DFT results

TaNb₂CN₂ (Pm) | DFT-PBE | enthalpy of formation: -0.90 eV per atom